First-principles data

1. La2Ni2O5 in P42/m: PBEsol (remark: without LO-TO splitting) maximum zone-center phonon frequency (no LO-TO splitting) 588 1/cm
2. PdNiAu6 in I4/mmm, No. 139: EAM (force field) (remark: without LO-TO splitting) maximum zone-center phonon frequency (no LO-TO splitting) 168 1/cm